{"formula": "PbZnSe2", "sg": "P4/mmm", "xc": "DFT-LDA", "calculated band gap [eV]": 0.00}